Calculated properties

r2SCAN predicts that an O atom (bonded to 2 In and 2 Zn; 3.24 Å from the defect) at an O vacancy holding one H (charge +1; as H on metal; the missing O was bonded to 1 In, 1 Ga and 1 Zn; nearest metals Ga at 1.9 Å, Zn at 2.3 Å, In at 2.6 Å, Zn at 3.0 Å and In at 3.5 Å) in amorphous 4:2:3 indium-gallium-zinc oxide (remark: such values missed their lab check; a learned potential made the glass) has a C_Q(¹⁷O) of -2.56 MHz and a ηQ of 0.43.
HSE06 on r2SCAN geometries predicts that an O atom (bonded to 1 In and 2 Ga; 2.59 Å from the defect) at an O vacancy holding two H (charge 0; as two H on metals; the missing O was bonded to 4 Ga; nearest metals Ga at 1.6 Å, Ga at 2.1 Å, Ga at 2.3 Å, Ga at 2.3 Å and Ga at 3.2 Å) in amorphous oxide of In and Ga in the atomic ratio 1:2 (remark: such values missed their lab check; a learned potential made the glass) has a C_Q(¹⁷O) of 4.92 MHz.
LAK on r2SCAN geometries predicts that an O atom (bonded to 1 Ga and 3 Zn; 3.51 Å from the defect) at an O vacancy holding one H (charge -1; as H on metal; the missing O was bonded to 1 In, 1 Ga and 1 Zn; nearest metals Ga at 1.8 Å, Zn at 1.9 Å, In at 2.6 Å, Ga at 2.8 Å and Ga at 3.4 Å) in amorphous InGaZnO4 of low density (5.53 g/cm³) (remark: such values missed their lab check; a learned potential made the glass; metals trap two of the electrons, and in HSE06 such forms are almost never as stable as charge +1) has a C_Q(¹⁷O) of -4.10 MHz.
HSE06 on r2SCAN geometries predicts that an O atom (bonded to 4 Zn; 3.47 Å from the defect) at an O vacancy (charge 0; the missing O was bonded to 4 Zn; nearest metals Zn at 1.5 Å, Zn at 1.8 Å, Zn at 1.9 Å, Zn at 3.2 Å and Zn at 3.3 Å) in amorphous In-Ga-Zn oxide (In:Ga:Zn = 1:1:4) (remark: such values missed their lab check; a learned potential made the glass; the sign means little, as η is near 1) has a C_Q(¹⁷O) of 1.44 MHz.
LAK on r2SCAN geometries gives an O atom (bonded to 1 In and 2 Ga; 2.23 Å from the defect) at an O vacancy holding two H (charge +2; as one H on metal and a hydroxyl; the missing O was bonded to 4 In; nearest metals In at 2.0 Å, In at 2.2 Å, In at 2.3 Å, In at 2.5 Å and Ga at 3.5 Å) in amorphous In-Ga-Zn oxide (In:Ga:Zn = 3:1:2) (remark: such values missed their lab check; a learned potential made the glass; includes a lasting rearrangement of the glass) a C_Q(¹⁷O) of 3.45 MHz.
HSE06 on r2SCAN geometries gives an O atom (bonded to 1 In and 2 Ga; 2.17 Å from the defect) at an O vacancy (charge +2; the missing O was bonded to 4 Ga; nearest metals Ga at 2.2 Å, Ga at 2.2 Å, Ga at 2.5 Å, Ga at 2.7 Å and Ga at 3.5 Å) in amorphous oxide of In and Ga in the atomic ratio 1:5 (remark: such values missed their lab check; a learned potential made the glass) a C_Q(¹⁷O) of 6.68 MHz.
LAK on r2SCAN geometries predicts that an O atom (bonded to 1 In, 1 Ga and 2 Zn; 3.43 Å from the defect) at interstitial H (charge +1; as a hydroxyl; nearest metals Zn at 2.3 Å, In at 2.4 Å, In at 2.5 Å, Zn at 2.6 Å and In at 3.0 Å) in amorphous 5:1:6 indium-gallium-zinc oxide (remark: such values missed their lab check; a learned potential made the glass) has a C_Q(¹⁷O) of 2.92 MHz.
HSE06 on r2SCAN geometries gives an O atom (bonded to 3 In; 2.89 Å from the defect) at interstitial H (charge -1; as H on metal; nearest metals In at 1.8 Å, In at 2.0 Å, In at 2.8 Å, In at 3.2 Å and In at 3.3 Å) in In₂O₃ (amorphous) (remark: such values missed their lab check; a learned potential made the glass; usually not the lowest form at this charge) a C_Q(¹⁷O) of 5.59 MHz.
r2SCAN with semicore states gives an O atom (bonded to 1 In and 3 Zn at 1.93 to 2.19 Å) in amorphous 1:3:6 indium-gallium-zinc oxide (defect-free, quenched sample 4) (remark: such values missed their lab check; a learned potential made the glass) a C_Q(¹⁷O) of -1.81 MHz.
LAK on r2SCAN geometries gives an O atom (bonded to 4 In at 2.13 to 2.35 Å) in amorphous 3:1:1 indium-gallium-zinc oxide (defect-free, quenched sample 1) (remark: such values missed their lab check; a learned potential made the glass) a C_Q(¹⁷O) of 3.24 MHz.
r2SCAN gives an O atom (bonded to 1 In and 3 Zn at 1.91 to 2.34 Å) in amorphous In-Zn oxide (In:Zn = 1:1) (defect-free, quenched sample 1) (remark: such values missed their lab check; a learned potential made the glass) a C_Q(¹⁷O) of 3.23 MHz and a ηQ of 0.35.
r2SCAN predicts that an O atom (bonded to 2 Ga and 1 Zn at 1.85 to 2.00 Å) in amorphous 1:4:1 indium-gallium-zinc oxide (defect-free, quenched sample 2) (remark: such values missed their lab check; a learned potential made the glass) has a C_Q(¹⁷O) of 3.78 MHz and a ηQ of 0.06.
LAK on r2SCAN geometries gives an O atom (bonded to 2 In and 1 Zn at 1.90 to 2.12 Å) in amorphous oxide of In and Zn in the atomic ratio 2:1 (defect-free, quenched sample 2) (remark: such values missed their lab check; a learned potential made the glass) a C_Q(¹⁷O) of 2.36 MHz.
LAK on r2SCAN geometries gives an O atom (bonded to 2 In and 2 Zn; 3.00 Å from the defect) at interstitial H (charge -1; as a hydroxyl; nearest metals Zn at 2.3 Å, Ga at 2.4 Å, Zn at 2.9 Å, In at 2.9 Å and Ga at 3.0 Å) in amorphous 1:2:1 indium-gallium-zinc oxide (remark: such values missed their lab check; a learned potential made the glass; metals trap two of the electrons, and in HSE06 such forms are almost never as stable as charge +1; includes a lasting rearrangement of the glass) a C_Q(¹⁷O) of 2.36 MHz.
r2SCAN predicts that an O atom (bonded to 2 In and 1 Ga; 3.05 Å from the defect) at an O vacancy (charge +2; the missing O was bonded to 2 In and 1 Ga; nearest metals In at 2.1 Å, In at 2.2 Å, Ga at 2.2 Å, In at 3.2 Å and In at 3.9 Å) in amorphous In-Ga-Zn oxide (In:Ga:Zn = 4:1:1) (remark: such values missed their lab check; a learned potential made the glass) has a C_Q(¹⁷O) of -4.83 MHz and a ηQ of 0.72.
HSE06 on r2SCAN geometries gives an O atom (bonded to 1 In and 2 Ga; 3.89 Å from the defect) at an O vacancy holding two H (charge +2; as one H on metal and a hydroxyl; the missing O was bonded to 3 In and 1 Zn; nearest metals Zn at 1.8 Å, In at 2.1 Å, In at 2.4 Å, In at 2.4 Å and Ga at 3.8 Å) in amorphous 2:1:1 indium-gallium-zinc oxide (remark: such values missed their lab check; a learned potential made the glass) a C_Q(¹⁷O) of 5.99 MHz.
LAK on r2SCAN geometries gives an O atom (bonded to 2 In and 2 Zn at 2.00 to 2.16 Å) in amorphous oxide of In and Zn in the atomic ratio 1:3 (defect-free, quenched sample 1) (remark: such values missed their lab check; a learned potential made the glass) a C_Q(¹⁷O) of -1.12 MHz.
LAK on r2SCAN geometries gives an O atom (bonded to 1 In, 1 Ga and 1 Zn; 3.07 Å from the defect) at an O vacancy holding one H (charge -1; as H on metal; the missing O was bonded to 1 In and 2 Ga; nearest metals Ga at 1.5 Å, Ga at 1.7 Å, In at 2.7 Å, Zn at 3.1 Å and In at 3.5 Å) in amorphous 1:3:2 indium-gallium-zinc oxide (remark: such values missed their lab check; a learned potential made the glass; metals trap two of the electrons, and in HSE06 such forms are almost never as stable as charge +1) a C_Q(¹⁷O) of 4.87 MHz.
r2SCAN predicts that an O atom (bonded to 3 In at 2.09 to 2.12 Å) in amorphous 2:1:2 indium-gallium-zinc oxide (defect-free, quenched sample 2) (remark: such values missed their lab check; a learned potential made the glass) has a C_Q(¹⁷O) of 4.31 MHz and a ηQ of 0.81.
LAK on r2SCAN geometries gives an O atom (bonded to 1 In and 3 Zn at 1.90 to 2.37 Å) in amorphous oxide of In and Zn in the atomic ratio 1:2 (defect-free, quenched sample 2) (remark: such values missed their lab check; a learned potential made the glass) a C_Q(¹⁷O) of -2.90 MHz.
r2SCAN with semicore states predicts that an O atom (bonded to 3 Ga at 1.81 to 1.88 Å) in amorphous Ga2O3 (defect-free, quenched sample 1) (remark: such values missed their lab check; a learned potential made the glass) has a C_Q(¹⁷O) of 5.09 MHz.
LAK on r2SCAN geometries gives an O atom (bonded to 2 In and 2 Zn at 1.94 to 2.30 Å) in amorphous In-Zn oxide (In:Zn = 5:1) (defect-free, quenched sample 1) (remark: such values missed their lab check; a learned potential made the glass) a C_Q(¹⁷O) of 1.76 MHz.
HSE06 on r2SCAN geometries gives an O atom (bonded to 2 In and 1 Ga; 2.61 Å from the defect) at an O vacancy (charge +2; the missing O was bonded to 2 In and 2 Ga; nearest metals In at 2.2 Å, Ga at 2.4 Å, In at 2.5 Å, Ga at 2.6 Å and Ga at 3.4 Å) in amorphous oxide of In and Ga in the atomic ratio 3:1 (remark: such values missed their lab check; a learned potential made the glass; includes a lasting rearrangement of the glass) a C_Q(¹⁷O) of 4.28 MHz.
LAK on r2SCAN geometries predicts that an O atom (bonded to 2 In and 2 Ga; 3.84 Å from the defect) at interstitial H (charge -1; as a hydroxyl; nearest metals Ga at 2.4 Å, Ga at 2.5 Å, Ga at 2.5 Å, Ga at 2.8 Å and In at 2.9 Å) in amorphous oxide of In and Ga in the atomic ratio 1:1 (remark: such values missed their lab check; a learned potential made the glass; it may ionize in a larger cell; metals trap two of the electrons, and in HSE06 such forms are almost never as stable as charge +1; includes a lasting rearrangement of the glass; the sign means little, as η is near 1) has a C_Q(¹⁷O) of 2.99 MHz.
LAK on r2SCAN geometries predicts that an O atom (bonded to 2 Ga and 1 Zn; 2.84 Å from the defect) at an O vacancy holding one H (charge +1; as H on metal; the missing O was bonded to 3 Ga; nearest metals Ga at 2.0 Å, Ga at 2.4 Å, Ga at 2.5 Å, Ga at 3.1 Å and Zn at 3.5 Å) in amorphous oxide of Ga and Zn in the atomic ratio 5:1 (remark: such values missed their lab check; a learned potential made the glass; the sign means little, as η is near 1) has a C_Q(¹⁷O) of -3.39 MHz.
r2SCAN gives an O atom (bonded to 2 In and 2 Ga; to 2 In and 1 Ga without the defect; 3.47 Å from the defect) at an O vacancy (charge +2; the missing O was bonded to 1 Ga and 2 Zn; nearest metals Zn at 2.4 Å, Ga at 2.5 Å, Zn at 2.7 Å, Zn at 3.0 Å and Zn at 3.4 Å) in amorphous 5:1:3 indium-gallium-zinc oxide (remark: such values missed their lab check; a learned potential made the glass; includes a lasting rearrangement of the glass) a C_Q(¹⁷O) of 1.61 MHz and a ηQ of 0.55.